We ran B2GP-PLYP-D3(BJ)//ωB97X-D3(BJ) on the gas-phase dissociative electron attachment e⁻ + SbCl2(NHtBu) → SbCl(NHtBu)⁻ + Cl (remark: not checked against measurements) and found that its minimum energy thermochemically required for the reaction at 0 K is 1.98 eV.
When F at the [1$\bar{1}$0]-tilt Σ3 (112) coherent twin boundary in body-centered cubic W (substituting for W, 2.71 solute atoms per nm²) is calculated with PBEsol+SOC + Landauer transport (remark: the same calculation in r2SCAN missed its lab check on pure metals' clean boundaries; may not be converged), the added area-specific resistance vs. the undoped boundary is 0.46 fΩ m², the RA product is 1.65 fΩ m², the average reflection probability R is 56.3 % and the ballistic Landauer conductance per unit area is 0.3415 ×10¹⁵ S/m².
When the etch step SOCl2(g) → Cl (on 3 Y) + SOCl (on 1 O and 1 Y) (SOCl2 breaking its S-Cl bond) on clean (111) face of Y$_2$O$_3$ in the bixbyite structure (1.94 nm² cell) is calculated with HSE06-D3(BJ)//r2SCAN+rVV10, the computed energy gap E$_g$ of the thin slab with its surface states prior to the reaction is 4.36 eV, the HOMO level of the slab before the etch step (E$_{vac}$ = 0) is -6.37 eV, the lowest unoccupied level of the slab relative to the vacuum level before reaction is -2.01 eV and the computed energy gap E$_g$ of the thin slab with its surface states after reaction, before product desorption is 4.38 eV.
We ran DD-PBE0 on HSE06 geometries on an Ag dopant on a Ga site in AsGa (charge -1, spin 1/2, about C1 symmetry, nucleus: Ga with 4 As at 2.42 to 2.46 Å, 2.42 Å from the atom with the most spin) (remark: sensitive to the k-mesh; the isotropic part lacks core polarization) and found that its Fermi contact term for ⁶⁹Ga is -28.2 MHz and its axial hyperfine coupling constant b of ⁶⁹Ga (with A∥ = a + 2b) is -0.71 MHz.
We ran r2SCAN meta-GGA on an O atom (bonded to 1 In and 2 Ga; 2.66 Å from the defect) at an O vacancy with one H 4.1 Å away (charge +1; as H on metal; the missing O was bonded to 3 Ga; the metals nearest to the vacant site are Ga at 2.2 Å, Ga at 2.6 Å, Ga at 2.9 Å, Ga at 3.1 Å and Ga at 3.1 Å) in amorphous In-Ga-O with In:Ga = 1:5 (remark: not checked against measurements; a learned potential made the glass; without the cell's charged background, about 0.2 eV higher per unit of positive charge; with the core hole its sign may differ) and found that its initial-state O 1s core-level binding energy shift relative to the O average in the defect-free film is 0.15 eV and its initial-state contribution to the O 1s binding energy shift, referenced to the same atom with no defect present is -0.02 eV.
When the reaction Zr* + 4 F* + 4 H2O(g) → Zr(OH)4(g) + 4 HF(g) at the added Zr atom (originally bonded to 6 F) on β-ZrF$_4$(100) with one ZrF$_4$ adunit (1.54 nm² cell) is calculated with rev-vdW-DF2//r2SCAN+rVV10 (remark: r2SCAN+rVV10 missed its lab check on which materials etch), the net reaction energy per atom removed is 3.64 eV.
We ran RPBE//rev-vdW-DF2 on SiH$_2$Cl$_2$/Mo$_3$Si(110) (Si termination, N(CH$_3$)$_2$ precoverage 3.7 nm⁻²) (1.35 nm² cell) (remark: the same calculation in rev-vdW-DF2 missed its lab check on clean surfaces; the layer rearranges into a higher form than its reference, and a lower one may exist; an adsorbed state may be short-lived; the search may have missed a lower arrangement of the layer) and found that its E$_{ads}$ − E$_{ads}$(clean surface), positive if weaker is 0.52 eV.
When an O atom (neighbours Ga at 1.88 Å (which has 4 O), Ga at 1.90 Å (3 O), Ga at 1.94 Å (4 O); 3.78 Å from the defect) at an O vacancy holding one H (charge 0; as H on metal; the missing O was bonded to 1 Ga and 3 Zn; nearest metals Zn at 1.8 Å, Zn at 2.0 Å, Ga at 2.2 Å, Zn at 2.5 Å and Zn at 3.2 Å) in amorphous mixed oxide of indium, gallium and zinc in the atomic proportions 1:3:6 is calculated with LAK on r2SCAN geometries (remark: not checked against measurements; a learned potential made the glass; this form is never the stable one in HSE06), the ¹⁷O Fermi contact term is -149 MHz, the smallest-magnitude principal value of the ¹⁷O hyperfine tensor is -134 MHz, the ¹⁷O hyperfine principal value (intermediate in magnitude) is -134 MHz and the largest-magnitude principal value of the ¹⁷O hyperfine tensor is -179 MHz.
When a Nb dopant on a Hf site next to the O self-interstitial in baddeleyite-type HfO$_2$ (charge -1) is calculated with r2SCAN meta-GGA, the net atomic charge from Bader analysis for one Hf atom 2.6 Å from the center of the defect is 2.65 e, the net atomic charge from Bader analysis for one Hf atom 2.7 Å from the center of the defect is 2.66 e, the net atomic charge from Bader analysis for one O atom 3.1 Å from the center of the defect is -1.36 e, the mean QTAIM charge q(O) of 3 atoms 3.2 Å from the centre of the defect is -1.34 e, the net atomic charge from Bader analysis for one O atom 3.3 Å from the center of the defect is -1.35 e and the mean QTAIM charge q(O) of 2 atoms 3.5 Å from the centre of the defect is -1.29 e.
We ran rev-vdW-DF2 on r2SCAN+rVV10 geometries on the reaction Hf-O + H2S → Hf-SH + H-O of one molecule with one Hf-O bond in vitreous HfSiO$_4$ (at one 1.97 Å bond picked for a low product, with the attacked Hf bonded to 6 O, and the leaving O to 2 Hf at an angle of 107° to the bond) (remark: the same calculation in r2SCAN+rVV10 missed its lab check on reaction energies; a learned potential made the glass; other bonds change too; the search is unsure in glasses with a metal; the attacked bond doesn't fully break) and found that its net reaction energy E$_{rxn}$ (reference: molecule in vacuum and empty glass matrix, negative values favorable) is -0.87 eV.
When an O atom (bonded to 2 Ga at 1.85 to 1.88 Å) in amorphous In-Ga-Zn oxide (In:Ga:Zn = 1:4:1) (defect-free, quenched sample 7) is calculated with HSE06 on r2SCAN geometries (remark: such values missed their lab check; a learned potential made the glass), the nuclear quadrupole coupling constant C_Q of ¹⁷O is 5.97 MHz.
We ran r2SCAN meta-GGA on Si-site C complexed with H in the vicinity of the Si(001)–HfO$_2$ interface (3.2 Å into the Si from interface 1, the upper (001) face of Si against HfO2) (remark: one site in one model; a metastable level in HSE06; the same calculation in HSE06 missed its lab check) and found that its (0/-1) charge transition level above the Si VBM is 0.44 eV.
We ran HISS on near-interfacial V_O defect containing 2 added H atoms, a-Al$_2$O$_3$ on a-SiO$_2$ (1.2 Å into the amorphous Al2O3 from interface 1) (remark: one site in one model; the defect moves or rebonds away from this site; a nearby site is lower; a lower state of another sort isn't counted; not checked against measurements) and found that its energy required to remove 2 H as free atoms, with E$_F$ at the CBM of amorphous Al$_2$O$_3$ is 4.70 eV.
We ran PBEsol+SOC + Landauer transport on fluorine at a Σ3 (112)[1$\bar{1}$0] symmetrical tilt grain boundary in face-centered cubic iridium (substituting for Ir, 5.52 solute atoms per nm²) (remark: the same calculation in r2SCAN missed its lab check on pure metals' clean boundaries; may not be converged) and found that its added area-specific resistance vs. the undoped boundary is 0.208 fΩ m², its RA product is 0.810 fΩ m², its average reflection probability R is 60.6 % and its ballistic Landauer conductance per unit area is 0.7485 ×10¹⁵ S/m².
We ran ωB97M-V/SMD//B3LYP-D4 with no outer waters on aqueous [Pt(NH2OH)2(H2O)2]²⁺ (square planar, singlet, ligand bound by 2 amine N, protonated at O on N ×2; ligand, in any protonation state: hydroxylamine) and found that its lowest Pt–N_amine Wiberg bond index is 0.50, its greatest Pt–amino N bond order (Wiberg) to the ligand is 0.52, its minimum platinum–water Wiberg bond index is 0.30 and its highest WBI among the Pt–H2O bonds is 0.31.
When the gas-phase ligand exchange InH(CH3)2 + SiH4 → InH2(CH3) + SiH3CH3 is calculated with transition-state theory with Eckart tunneling on r2SCAN-D4//ωB97X-D3(BJ) (remark: not checked against measurements), the log10 rate constant (cm3 molecule-1 s-1, 100 °C, high-P limit) is -29.7, the log10 rate constant (cm3 molecule-1 s-1, 200 °C, high-P limit) is -26.3, the log10 rate constant (cm3 molecule-1 s-1, 300 °C, high-P limit) is -24.0 and the log10 rate constant (cm3 molecule-1 s-1, 400 °C, high-P limit) is -22.4.
When a Zr dopant on a Si site next to a Zr dopant on a Si site in α-quartz O$_2$Si (P3$_2$21, trigonal) (net spin 1 μB at charge +1 and 0 μB at charge 0) is calculated with r2SCAN meta-GGA (remark: it has rearranged away from the named sites; the pair isn't bound at some charges), the mass-weighted displacement ΔQ between charge states +1 and 0 is 7.99 amu^½ Å and the maximum atomic displacement between charge states +1 and 0 is 0.58 angstrom.
We ran vdW-DF2 on O$_3$ adsorbed on the clean IrO$_2$(110) surface (coverage 0.83 per nm², intact) (remark: the same calculation in r2SCAN+rVV10 missed its lab check; the thin slab distorts) and found that its adsorption energy, negative when adsorption is favourable is -3.18 eV.
When Si on Ga's site next to a vacancy of As in CuAu-I ordered InGaAs2 (P-4m2) (In and Ga in alternate (001) planes (the real alloy is mostly random), charge 0, Cs symmetry, local vibrational mode: the highest of 3) is calculated with r2SCAN meta-GGA, the mode kinetic energy fraction on the defect Si is 0.70, the mode kinetic energy fraction on As at 2.45 Å from the defect's Si is 0.19, the fractional contribution to the mode's kinetic energy from the larger contributor of 2 arsenic atoms 2.48 Å from the defect's silicon is 0.04, the kinetic energy distribution (KED) fraction for the more weakly contributing of 2 As atoms located 2.48 Å from the defect Si is 0.04 and the angle between the c axis and the displacement of the defect Si atom is 40 deg.
We ran RPBE//r2SCAN+rVV10 on the reaction O-H* + HfCp(NMe2)3 → O-Hf(C5H5)(NMe2)2* + HNMe2 (first ligand exchange) on amorphous InGaZnO$_4$ with a surface OH density of 6.9 nm⁻² (1.16 nm² cell) (remark: not checked against measurements; one patch of a glass that a learned potential made) and found that its reactant adsorption energy (negative if bound) is 0.30 eV, its reaction energy with reactants and products at infinite separation is -0.51 eV, its reaction energy at the best site found, after byproduct desorption and relative to the separated reactants is -0.75 eV, its ΔE (separated reactants → adsorbed products, before desorption) is 0.29 eV and its energy required to desorb the gaseous product is -0.79 eV.
When non-polar orthorhombic (Pbcn) Hf0.5Zr0.5O2 with Sn on 6.25% of the cation sites (clamped to the polar phase's (001) plane at -2% biaxial strain, in its own lowest orientation, one quasi-random Hf15Zr15Sn2O64 cell) is calculated with r2SCAN+rVV10 (remark: not checked against measurements), the ΔE vs. polar Pca21 film is 25.9 meV per formula unit.
When gas-phase protolytic ligand exchange between MoI₄ and (CH₃)₂NNH₂ forming Mo(CH₃N(CH₃)NH)I3 and HI is calculated with ωB97M-V//ωB97X-D3(BJ) (remark: this method missed its lab check on transition metals' reaction enthalpies), the ΔH$_r$(T = 298 K) is -22.0 kJ mol⁻¹, the ΔG of reaction at 100 °C and 1 bar is -16.9 kJ mol⁻¹, the ΔG of reaction at 200 °C and 1 bar is -15.9 kJ mol⁻¹, the ΔG of reaction at 300 °C and 1 bar is -15.2 kJ mol⁻¹ and the ΔG of reaction at 400 °C and 1 bar is -14.6 kJ mol⁻¹.
When a polar Pca2_1 Hf$_{0.5}$Zr$_{0.5}$O$_2$(111) slab between the (0001) faces of two ruthenium electrodes shorted together (6 cation planes thick, ordered alloy, hcp Ru strained to fit the film, abrupt single-domain model, polarization counted from cubic fluorite, with Sr in place of all the outermost cations and 1 O removed for each outermost cation at its top interface, polarized toward the top interface, planes counted from the interface that the polarization points away from) is calculated with r2SCAN+rVV10 (remark: not checked against measurements), the average Bader charge of the cations in cation plane 1 is 2.57 e, the average Bader charge of the cations in cation plane 2 is 2.67 e, the average Bader charge of the cations in cation plane 3 is 2.67 e, the average Bader charge of the cations in cation plane 4 is 2.67 e, the average Bader charge of the cations in cation plane 5 is 2.63 e and the average Bader charge of the cations in cation plane 6 is 1.49 e.
When a Fe dopant on a Ga site next to an In dopant on a Ga site in GaN (net spin 4 μB at charge +1 and 5 μB at charge 0) is calculated with r2SCAN meta-GGA (remark: such values missed their lab check), the effective phonon frequency ħΩ for charge state +1 in the +1/0 configuration coordinate diagram is 38 meV, the lattice relaxation energy in charge state 0, starting from the relaxed structure of charge state +1 is 0.42 eV, the Huang–Rhys factor on the q = 0 potential energy surface, starting from the q = +1 structure is 7.4, the effective phonon frequency ħΩ for charge state 0 in the +1/0 configuration coordinate diagram is 46 meV and the luminescence band width at 0 K for capture of an electron by the defect with charge +1 is 0.40 eV.